Simulation summary

Q: What does DFT-HSE06 give for orthorhombic IrSi7Y4 (space group Cmmm) (dopants close together)?
A: The density of states within about 0.4 eV of the Fermi level is 0.347 states/eV per atom.

Q: What does DFT (LDA) give for Ni substituting for Pd in PdAl (space group P213) (1 in 16)?
A: The density of states within about 0.4 eV of the Fermi level is 0.281 states/eV per atom.

Task: estimate the HSE12s result for a substitutional Al impurity at the Zn site in tetragonal NbPt9Zn2 (space group P4/mmm) (sublattice concentration 1/4).
Answer: density of states within about 0.4 eV of the Fermi level 0.452 states/eV per atom

Task: estimate the AM05 result for a substitutional Ag impurity at the Pt site in tetragonal Mg2PtSiSr (space group I4mm) (sublattice concentration 1/5).
Answer: density of states within about 0.4 eV of the Fermi level 0.433 states/eV per atom

Task: estimate the HSEsol result for Pd2In (space group C2/m).
Answer: density of states within about 0.4 eV of the Fermi level 0.248 states/eV per atom

Q: What does DFT (LDA) give for MgNiAu6 (space group P4/mmm)?
A: The density of states within about 0.4 eV of the Fermi level is 0.501 states/eV per atom.

Task: estimate the DFT-PBEsol result for cubic CdNi4Pr (space group F-43m).
Answer: density of states within about 0.4 eV of the Fermi level 1.744 states/eV per atom, spin polarisation near the Fermi level 69.21 % and largest spin moment on one atom 1.636 μB

Q: What does DFT-r2SCAN give for monoclinic SSe5Sn5 (space group C2/m)?
A: The density of states within about 0.4 eV of the Fermi level is 0.383 states/eV per atom.

Task: estimate the vdW-DF-cx result for neutral antisite Ru on the Al sublattice in hexagonal Al3La6Ni4RuSn (space group P-6m2) (30-atom supercell) (remark: doubtful: the average over energy may be far from the value at the Fermi level itself, and can even change the other way).
Answer: density of states within about 0.4 eV of the Fermi level 0.865 states/eV per atom

Q: What does DFT-r2SCAN give for a substitutional Ti impurity at the Sc site in monoclinic Li2MnS4Sc (space group P2/m) (sublattice concentration 1/4)?
A: The density of states within about 0.4 eV of the Fermi level is 0.199 states/eV per atom, the spin polarisation near the Fermi level is 99.08 %, the net spin moment of the cell is 17 μB and the largest spin moment on one atom is 4.034 μB.

Task: estimate the DFT-HSE06 result for tetragonal As3Au5Ba2 (space group P-4m2).
Answer: density of states within about 0.4 eV of the Fermi level 0.261 states/eV per atom

Q: What does DFT (LDA) give for a neutral La monovacancy (next to 1 As, 2 Ge and 3 S) in monoclinic AsGeLa4S2 (space group P2/m) (32-atom supercell)?
A: The density of states within about 0.4 eV of the Fermi level is 0.338 states/eV per atom.

Task: estimate the DFT-HSE06 result for tetragonal AuPdSb4 (space group P4/mmm).
Answer: density of states within about 0.4 eV of the Fermi level 0.326 states/eV per atom

Q: What does DFT-r2SCAN give for Ge substituting for Al in Fe6GaAl (space group P4/mmm) (1 in 4)?
A: The density of states within about 0.4 eV of the Fermi level is 0.442 states/eV per atom, the spin polarisation near the Fermi level is -35.89 %, the net spin moment of the cell is 57.91 μB and the largest spin moment on one atom is 2.593 μB.

Task: estimate the DFT-r2SCAN result for a substitutional Ce impurity at the Ti site in C15 Co2Ti (space group Fd-3m) (sublattice concentration 1/8).
Answer: density of states within about 0.4 eV of the Fermi level 1.336 states/eV per atom

Task: estimate the DFT-PBEsol result for a neutral Si monovacancy (site 1 of 4) in triclinic C5Ge3Si4Sn4 (space group P1) (32-atom supercell).
Answer: density of states within about 0.4 eV of the Fermi level 0.164 states/eV per atom